Calculated properties

W₂S₃Se, isolated sheet, +4% uniaxial strain along a shortest lattice vector; DFT (PBE) (remark: doubtful); E_vac − E_VBM: 5.31 eV
Sn₃TiS₈, isolated sheet, on the lattice of ZrSn3S8; DFT (PBE); E_vac − E_VBM: 6.54 eV
SnO, sheet; RPBE; E_vac − E_VBM: 5.18 eV
BiSbI6, sheet; r2SCAN meta-GGA; E_vac − E_VBM: 6.56 eV
Sb₂SeTe₂, isolated sheet; MS2 (remark: doubtful); E_vac − E_VBM: 4.98 eV
Bi₂Te₂Se, isolated sheet; SCAN; E_vac − E_VBM: 5.48 eV
SbI3, sheet; HSE06 hybrid DFT; E_vac − E_VBM: 6.75 eV
PbBr₂, isolated sheet; PW91; E_vac − E_VBM: 7.15 eV
InS, sheet, +1.5% biaxial strain in its plane; PBEsol+D3; E_vac − E_VBM: 6.36 eV
GeTe, isolated sheet; DFT (PBEsol); E_vac − E_VBM: 4.10 eV
SnSb2Te4, sheet, -1.5% biaxial strain in its plane; DFT (PBEsol); E_vac − E_VBM: 4.65 eV
MoTe₂, isolated sheet; DFT (PBEsol); E_vac − E_VBM: 4.89 eV
InCuTe₂, isolated sheet; DFT (PBE); E_vac − E_VBM: 4.69 eV
SnSe₂, isolated sheet, -1.2% biaxial strain in its plane; revPBE; E_vac − E_VBM: 5.91 eV
PtSnHf₄S₁₂, isolated sheet; DFT (PBEsol); E_vac − E_VBM: 6.31 eV
Bi₂Sb₂Te₃Se₃, isolated sheet, -1.6% biaxial strain in its plane; DFT (PBE); E_vac − E_VBM: 5.17 eV
Sb₄S₃Se₃, isolated sheet; TPSS (remark: doubtful); E_vac − E_VBM: 5.60 eV
W₃MoSe₆Te₂, isolated sheet; DFT (PBEsol) (remark: doubtful); E_vac − E_VBM: 4.83 eV
Bi₂Se₂Te, isolated sheet, +1.6% biaxial strain in its plane; r2SCAN meta-GGA; E_vac − E_VBM: 6.18 eV
SnGeBi₄Te₈, isolated sheet, -1% uniaxial strain in its plane, at right angles to a shortest lattice vector; DFT-LDA (remark: doubtful: the k-points may have missed a band edge, or a crossing of bands); E_vac − E_VBM: 5.28 eV
PtSe₂, isolated sheet; DFT-LDA; E_vac − E_VBM: 5.90 eV
NbNaCl₆, isolated sheet, +3% biaxial strain in its plane; DFT (PBE); E_vac − E_VBM: 7.73 eV
MoSe₂, isolated sheet; DFT-LDA; E_vac − E_VBM: 5.56 eV
Bi2Ga2As3Br3, sheet; rVV10 (remark: doubtful); E_vac − E_VBM: 5.78 eV
Al₂SeS, isolated sheet, +1.5% biaxial strain in its plane; r²SCAN+D4; E_vac − E_VBM: 6.21 eV
Sb₂S₃, isolated sheet, +1.5% biaxial strain in its plane; DFT (PBEsol); E_vac − E_VBM: 5.43 eV
As₂Se₃, isolated sheet; HSE06+D3(BJ); E_vac − E_VBM: 5.40 eV
In2GaSe3, sheet; rSCAN; E_vac − E_VBM: 6.17 eV
BiSb₃Se₃Te₃, isolated sheet, -1.2% biaxial strain in its plane; DFT (PBEsol) (remark: doubtful); E_vac − E_VBM: 4.85 eV
HfSSe, isolated sheet; DFT-LDA; E_vac − E_VBM: 5.88 eV
CuI, isolated sheet; SCAN; E_vac − E_VBM: 4.97 eV
GaSbSeTe₂, isolated sheet; DFT-LDA; E_vac − E_VBM: 5.26 eV